Simulation summary

With LDA, we obtain for Pb$_3$SnO$_4$ in Pm, no. 6 (biaxially strained by -2% in the (001) plane) an E(ε) − E(0) of 6.272 meV per atom and an average in-plane stress (tensile positive) of -2.962 GPa.

With PET-OMat-S (machine-learned potential), we obtain for 3C-SiC (biaxially strained by +0.5% in the (111) plane) an E(ε) − E(0) of 0.916 meV per atom and an average in-plane stress (tensile positive) of 2.766 GPa.

Calculations on TiCo in Pm$\bar{3}$m, no. 221 (-4.5% (001) biaxial strain, out-of-plane dimension fixed) with PET-OMat-S (machine-learned potential) (remark: not the ground state) yield an E(ε) − E(0) of 58.61 meV per atom and an average in-plane stress (tensile positive) of -17.17 GPa.

With PBE, we obtain for Ga5AlSb6 in C222 (-4.5% biaxial strain in the (001) plane, other dimensions held) an E(ε) − E(0) of 44.89 meV per atom and an average in-plane stress (tensile positive) of -5.845 GPa.

With r2SCAN, we obtain for Ba2SrTi3O9 in P4/mmm (+1% uniaxial strain along [001]) an E(ε) − E(0) of 1.014 meV per atom and a uniaxial stress (tension positive) of 2.562 GPa.

With PET-OMat-S (machine-learned potential), we obtain for HfZr$_3$O$_8$ in P$\bar{4}$m2, no. 115 (+2.25% (100) biaxial strain, out-of-plane dimension fixed) an E(ε) − E(0) of 11.99 meV per atom and an average in-plane stress (tensile positive) of 6.830 GPa.

With PET-OMat-S (machine-learned potential), we obtain for Ga5AlP4As2 in P3m1 (+1.6% uniaxial strain along [11-20], other dimensions held) an E(ε) − E(0) of 2.143 meV per atom and a uniaxial stress (tension positive) of 1.879 GPa.

Calculations on a sheet of C (+1% uniaxial strain in its plane, at right angles to a shortest lattice vector) with LDA (remark: doubtful: the k-mesh, or the interpolation on it, may be too coarse) yield an E(ε) − E(0) of 2.024 meV per atom and a 2D uniaxial stress σ (positive in tension) of 2.991 N/m.